clean β-Ga2O3(010), reaction Ga(dmae)2* + Hdmae(g) → Ga(dmae)3* + H* (on O) (dmae = 2-dimethylaminoethoxide) at a top Ga atom (originally bonded to 3 O), cell area 1.37 nm²
functional: ωB97M-V//r2SCAN+rVV10
remark: not checked against measurements; a state may be metastable; crowded by its periodic images; the surface is metastable, as it has a lower form
reaction energy ΔE for taking up the ligand: -1.54 eV

Ge dangling bond backed by Si_2Ge, with added F, in the interface region of SiO2 on a strain-relaxed Si0.5Ge0.5(001) substrate, 0.5 Å deep in Si0.5Ge0.5, measured from interface 2
functional: HISS
remark: one site in one model; the site was built around H, so may be tight; a lower structure may be missing; not checked against measurements
F binding energy at fixed charge state q = 0 (free-atom reference, positive = bound): 4.89 eV
binding energy relative to an isolated F atom (positive if bound) with the Fermi level at the valence band maximum of Si0.5Ge0.5: 4.89 eV
fluorine binding energy referenced to the isolated atom (Fermi energy at the center of the Si0.5Ge0.5 bandgap, positive if favorable): 4.74 eV
energy cost of removing the bound F as a free atom with EF at the conduction band edge of Si0.5Ge0.5: 4.15 eV

Ge–N hydrolysis step in wet etching of surface-oxidized germanium nitride by aqueous acid (H3O⁺ on the GeF3-NH2 cluster), explicit solvation by 3 further H2O, 1 mol dm⁻³ etchant, by an associative mechanism
functional: PBE0-D3(BJ)/SMD//B3LYP-D4
remark: this method missed its lab check
overall free-energy barrier ΔG‡ (25 °C, largest climb from the reactants or any earlier minimum): 98.9 kJ mol⁻¹
log10 of the Eyring rate constant per bond (s⁻¹) at 25 °C and 1 M etchant: -4.5

wurtzite AlN (P63mc), Ca on Al's site next to Ge on Al's site, charge +1, spin 1/2, about C1 symmetry, nucleus: Ge with 4 N at 1.81 to 1.88 Å, part of the defect, 5.25 Å from the atom with the most spin
functional: PBEsol on HSE06 geometries
remark: the isotropic part lacks core polarization
isotropic ⁷³Ge hyperfine constant: -0.03 MHz
⁷³Ge axial hyperfine parameter b (defined by A∥ = a + 2b): -0.07 MHz

α-aluminum oxide, complex formed by La on the Al site and a native O interstitial, charge -1, spin 1/2, about C1 symmetry, nucleus: Al with 6 O at 1.80 to 2.05 Å, 2.41 Å from the atom with the most spin
functional: PBEsol on HSE06 geometries
remark: this charge is never the stable one; the isotropic part lacks core polarization
isotropic hyperfine parameter a for ²⁷Al: -10.5 MHz
b(²⁷Al) = (A∥ − A_iso)/2: 1.06 MHz

low quartz (silicon dioxide), complex formed by As on the Si site and Ga on the Si site, charge -1, spin 1/2, about C1 symmetry, nucleus: O with 1 Si at 1.62 Å and 1 As at 1.75 Å, 1.75 Å from the atom with the most spin
functional: PBEsol on HSE06 geometries
remark: this charge is never the stable one
isotropic part of the ¹⁷O hyperfine tensor: -43.3 MHz
axial component of the ¹⁷O hyperfine tensor, (A∥ − A_iso)/2: -7.38 MHz
¹⁷O nuclear quadrupole coupling e²Qq/h: -7.27 MHz
integrated spin magnetization in the atom's Voronoi volume: 0.044 electrons

the reaction cyclo[C(CH)CCHCHCH]* → cyclo[C(CH)CCCHCH]* + H* on Al-terminated Ni2Al3(10-11)
functional: harmonic transition-state theory on RPBE//rev-vdW-DF2
log10 of the forward rate coefficient in s⁻¹ at 200 °C: 0.1
log10 of the forward rate coefficient in s⁻¹ at 300 °C: 2.3
log10 of the forward rate coefficient in s⁻¹ at 400 °C: 3.9
log10 of the reverse rate constant in s⁻¹ at 300 °C, per site at unit coverages: 2.5

gas-phase Ni(acac)2 + HI → Ni(acac)I + Hacac, Hacac: acetylacetone (enol), acac: acetylacetonate
functional: transition-state theory with Eckart tunneling on r2SCAN-D4//ωB97X-D3(BJ) (ωB97X-V for some structures)
remark: the same calculation in ωB97M-V missed its lab check on rates; a ground state's spin is unsure; overstated, as the saddle lies below the reactants
base-10 logarithm of the limiting high-pressure rate constant k∞ in cm³ molecule⁻¹ s⁻¹ at 100 °C: -10.3
base-10 logarithm of the limiting high-pressure rate constant k∞ in cm³ molecule⁻¹ s⁻¹ at 200 °C: -10.8
base-10 logarithm of the limiting high-pressure rate constant k∞ in cm³ molecule⁻¹ s⁻¹ at 300 °C: -11.2
base-10 logarithm of the limiting high-pressure rate constant k∞ in cm³ molecule⁻¹ s⁻¹ at 400 °C: -11.5

interstitial oxygen near the interface between amorphous HfO2 and the underlying amorphous Al2O3, 0.9 Å into the amorphous HfO2 from interface 1, bonded to 1 Hf + 1 O at charge +2, bonded to 2 Al + 1 Hf at charge -2
functional: DFT (r2SCAN)
remark: one site in one model; shallow levels aren't counted; includes a wider rearrangement of the stack; its depth differs with its charge
q(EF = E_VBM), a-HfO2: 2 e
stable charge state at the CBM of amorphous HfO2: -2 e

bare (001) surface of monoclinic ZrO2, O atom (in ClMoO2; bonded to Mo, and to Zr of the surface; O-Mo 1.77 Å, O-surface Zr 2.20 Å) of reacted MoO2Cl2 (split into ClMoO2 (on O and Zr) and Cl (on Zr)), adsorbed at a surface density of 0.93 × 10¹⁴ per cm²
functional: HSE06 ΔSCF on r2SCAN+rVV10 geometries
remark: not checked against measurements; the surface is metastable, as it has a lower form; other products may be lower
O 1s core-level shift (CLS) from the line of O bound to Mo in gas-phase MoO2Cl2: -2.17 eV

PtAl2 (Fm-3m), Ge migration by the vacancy mechanism, on Al's site, paired with a vacancy of Al, rich limits set by the pure elements or spontaneous vacancies, ignoring other compounds
functional: PBEsol on r2SCAN geometries
remark: the same calculation in r2SCAN missed its lab check; diffusion in real samples may be far faster
Ea for diffusion, equilibrium cv, Pt-rich: 2.24 eV
Ea for diffusion, equilibrium cv, Al-rich: 3.54 eV

clean W(110), surface W atom (bonded to 10 W, and to Cl of the adsorbate; level with the adsorbate-free surface's top heavy atom; one of 6 alike) beside the adsorbed product of the step TiCl2* → TiCl* + Cl* (earlier: TiCl4 dissociates at its bond to Cl, then the fragment gives Cl to the face), adsorbed at a surface density of 0.88 × 10¹⁴ per cm²
functional: r2SCAN ΔSCF on r2SCAN+rVV10 geometries
remark: its lab check passed, but had no case like this; the product may have lower forms
BE(W 4f7/2) relative to the Fermi edge with single-line experimental calibration: 31.26 eV
EB(W 4f7/2) − EB(substrate W 4f7/2): -0.13 eV
W 4f7/2 BE shift from the substrate line (initial-state part only): 0.00 eV
final-state contribution to the W 4f7/2 core-level shift relative to the substrate peak: -0.13 eV

hydroxylated (001) face of monoclinic-phase HfO2 bearing 7.6 bridging OH groups per square nanometer, surface Hf atom (bonded to 6 O, and to S of the adsorbate; 1.1 Å below the adsorbate-free surface's top heavy atom) beside intact adsorbed H2S, adsorbed at a surface density of 0.95 × 10¹⁴ per cm²
functional: PBEsol ΔSCF on r2SCAN+rVV10 geometries
remark: its lab check passed, but had no case like this; its calibration, in a metal, may not carry over; less sure for a transition metal in a compound
BE(Hf 4f7/2) relative to E_vac of the surface prior to adsorption (single-line experimental calibration): 20.99 eV

initially bare diamond(100), with symmetric dimers (2×1), after adsorbing 4.0 Cl per nm², reaction 1/2 Cl2(g) → Cl(surface), 1.01 nm² cell
functional: r2SCAN+rVV10
remark: this method missed its lab check on metals; r2SCAN+rVV10's magnetism here may be an artefact
mean energy change of the reaction on going from zero to this coverage: -2.28 eV
mean differential reaction energy over the coverage step from 2.0 per nm² to this coverage: -2.28 eV

orthorhombic (Pca2_1) HfO2(111) ferroelectric capacitor with Ru(0001) electrodes at zero bias, 6 cation planes thick, hcp Ru strained to fit the film, abrupt single-domain model, polarization counted from cubic fluorite, with 1 O removed for each outermost cation at its top interface, polarized toward the top interface
functional: PBEsol on r2SCAN+rVV10 geometries
remark: the same calculation in HSE06 missed its lab check
Φn (P pointing away from the interface): 1.70 eV
n-type Schottky barrier with polarisation pointing towards the interface: 1.38 eV
Schottky barrier for holes ΦBp (P away from the contact): 2.62 eV
hole barrier height for polarization directed toward the interface: 2.94 eV

the reaction H2O* → OH* + H* on Rh(111) precovered with 1.3 hfac per nm², 1.57 nm² cell, hfac: hexafluoroacetylacetonate
functional: RPBE//rev-vdW-DF2
remark: not checked against measurements
ΔE_rxn (species adsorbed separately): 0.55 eV

ferroelectric orthorhombic (Pca2_1) Hf0.5Zr0.5O2(111) sandwiched between short-circuited Ir(111) electrodes, 6 cation planes thick, ordered alloy, fcc Ir strained to fit the film, abrupt single-domain model, polarization counted from cubic fluorite, with 1/2 N added for each outermost cation at its top interface
functional: LDA on r2SCAN+rVV10 geometries
remark: not checked against measurements
difference in average electron barrier height of the two interfaces (polarization up minus down): -0.31 eV
excess energy of the P↑ state over the P↓ state: -0.16 J/m^2

silicon, complex formed by Au on a lattice site and a C interstitial defect, net spin moment: 0 μB for charge -1, 1 μB for charge -2
functional: DD-r2SCAN
remark: the same atoms are lower as another defect; the spin is unsure; may be a broken-symmetry spin state; such values missed their lab check
vertical defect-to-conduction-band transition energy, initial charge -2: 0.20 eV
classical (Franck-Condon) emission energy for radiative hole capture at charge -2: 0.95 eV
vertical valence-band-to-defect transition energy, initial charge -1: 1.14 eV

gallium(III) arsenide, complex formed by Si on the As site and a missing Ga atom, net spin moment: 0 μB for charge 0, 1 μB for charge -1
functional: DFT (r2SCAN)
remark: it has rearranged away from the named sites; the same atoms are lower as another defect; one charge is never the lowest (negative U)
total mass-weighted distortion ΔQ (0/-1): 11.54 amu^½ Å
ΔR_max between charge states 0 and -1: 1.59 Å

splitting of an adsorbed H2 molecule into 2 H adatoms on Cl-precovered Ru(0001), Cl coverage 6.9 nm⁻², A = 1.02 nm²
functional: harmonic transition-state theory on RPBE//rev-vdW-DF2
remark: any barrier to entering the layer is left out
log10(reaction probability per collision from the gas) at 300 °C, site blocking by the layer ignored: -5.3

the gas-phase protolysis Ta(OH)Cl4 + H2O → Ta(OH)2Cl3 + HCl
functional: ωB97X-D3(BJ)
change in entropy from reactants to products at 298 K and 1 bar: 0.4 J/(mol K)
zero-point vibrational energy contribution to the heat of reaction: -7.0 kJ mol⁻¹

O vacancy near the interface of amorphous Al2O3 on monolayer WSe2, d = 4.3 Å from interface 2 into a-Al2O3, local coordination 3 × Al
functional: HISS
remark: one site in one model; one charge is only metastable; includes a wider rearrangement of the stack; the defect moves or rebonds away from this site; not converged with the cell's size; a lower structure may be missing; the same calculation in HSE06 missed its lab check
trap level Et(+2/+1) measured from EV of the WSe2 monolayer: 3.31 eV
trap level Et(+2/0) measured from EV of the WSe2 monolayer: 2.36 eV

amorphous In-Ga-Zn oxide (In:Ga:Zn = 3:2:1), O atom (neighbours Ga at 1.88 Å (which has 6 O), Ga at 1.92 Å (5 O), Zn at 1.94 Å (4 O), Zn at 2.37 Å (5 O)), defect-free, quenched sample 6, 1 eV broadening, energy scale calibrated to ZnO's measured peak
functional: r2SCAN with a full core hole
remark: such values missed their lab check; a learned potential made the glass
oxygen K-edge XAS onset (0.25 Mb cross-section threshold): 532.58 eV
intensity-weighted mean energy of the O K-edge absorption (528–548 eV): 538.90 eV
energy of the 1st of 3 peaks in the oxygen K-edge X-ray absorption spectrum: 534.9 eV
position of the 2nd of 3 oxygen K-edge absorption peaks: 537.5 eV
energy position of peak 3 of 3 in the O K-edge absorption spectrum: 541.7 eV

an S vacancy with added Cl near the interface of amorphous SiO2 on monolayer MoS2, 1.5 Å into the monolayer MoS2 from interface 1
functional: HSE06+D3(BJ)
remark: one site in one model; a broken-symmetry spin state; not checked against measurements
Cl binding energy at fixed charge state q = -1 (free-atom reference, positive = bound): 3.02 eV
energy released on binding a free Cl atom, Fermi level at the conduction band minimum of monolayer MoS2: 3.02 eV

a-In-Ga-O (cation ratio In:Ga = 1:2), O atom (bonded to 1 In and 2 Ga; 3.94 Å from the defect) at an O vacancy holding two H (charge 0; as two H on metals; the missing O was bonded to 1 In and 2 Ga; nearest metals Ga at 2.0 Å, Ga at 2.2 Å, In at 2.3 Å, Ga at 2.8 Å and Ga at 3.5 Å)
functional: DFT (r2SCAN)
remark: not checked against measurements; a learned potential made the glass; with the core hole its sign may differ
initial-state oxygen 1s core-electron binding energy minus its mean value in the film without defects: -0.07 eV
initial-state O 1s core-level binding energy shift relative to the same atom in the defect-free structure: -0.04 eV

amorphous Ga-Zn oxide (Ga:Zn = 5:1), Ga atom (bonded to 4 O; 2.09 Å from the defect) at an O vacancy with one H 4.0 Å away (charge +1; as H on metal; the missing O was bonded to 3 Ga; the metals nearest to the vacant site are Ga at 1.7 Å, Ga at 2.1 Å, Ga at 2.4 Å, Ga at 3.0 Å and Ga at 3.4 Å)
functional: DFT (r2SCAN)
remark: such values missed their lab check; a learned potential made the glass; includes a lasting rearrangement of the glass
⁷¹Ga QCC (C_Q): 17.0 MHz
ηQ: 0.33

Si vacancy near the interface of nitrided SiO2 on Si(110), 2.7 Å into the Si from interface 1, Si coordination 4
functional: DFT (r2SCAN)
remark: one site in one model; one charge is only metastable; a nearby site is lower; a lower state of another sort isn't counted; includes a wider rearrangement of the stack; its rebonding leaves an atom further out short of a bond; not converged with the cell's size; the same calculation in HSE06 missed its lab check
(+2/+1) charge transition level above the Si VBM: -0.25 eV

SiH2I2 adsorbed on Si-terminated tetragonal MoSi2(112) precovered with 3.6 (Cp) per nm², A = 1.65 nm²
functional: rev-vdW-DF2
remark: this method missed its lab check on clean surfaces; the search may have missed a lower arrangement of the layer
adsorption energy ΔE_ads (exothermic negative): -0.41 eV

dissociation of adsorbed CH3OH into adsorbed CH3O and H on the Ir(111) surface precovered with 1.9 MeCp ligands per nm², A = 1.61 nm²
functional: RPBE//rev-vdW-DF2
remark: any barrier to entering the layer is left out
ETS relative to the gas-phase reactant: 0.97 eV

indium(III) phosphide (F-43m), Cu on In's site at the P core of the perfect 60° dislocation, Burgers vector 1/2⟨110⟩, line along ⟨110⟩, glide plane (111), core structure: glide set, with a 5/7 ring and a single period, one defect per 16.7 Å of line
functional: HSE06 on r2SCAN geometries
remark: the same calculation in r2SCAN missed its lab check in Si; the core shifts or is rebuilt, so it depends on the defects' spacing; includes the potential of a charged line, which depends on the cell
Eb to the dislocation (Eb > 0 attractive), EF − E_VBM = 0.81 eV: 1.82 eV
Eb to the dislocation (Eb > 0 attractive), EF − E_VBM = 1.2 eV: 0.49 eV

excess Ru atom in non-crystalline TeO2, charge +3, Fermi level at the gap centre, ⟨lowest-energy site⟩ averaged over the simulation cells
functional: HSE06 on r2SCAN geometries
remark: not checked against measurements; a learned potential made the glass
solution energy relative to a free Ru atom: -4.41 eV

Ga7AlAs8 (F-43m), Sn on Ga's site, an ordered alloy, on the 4a site with 4 As neighbours at a mean 2.46 Å
functional: DD-RSH-CAM
minimum Sn–As interatomic distance in charge state +1: 2.57 Å
Sn off-site displacement, q = +1: 0.02 Å